DFT results

Q: What does RPBE + dilute-defect thermodynamics give for one extra Hf atom in Al<sub>3</sub>Hf (I4/mmm, tetragonal) (on the Al sublattice, displacing the host Al, D0_22 type) (remark: not checked against measurements; may not be converged with the cell's size)?
A: The effective formation energy at low temperature (stoichiometric crystal) is 2.00 eV.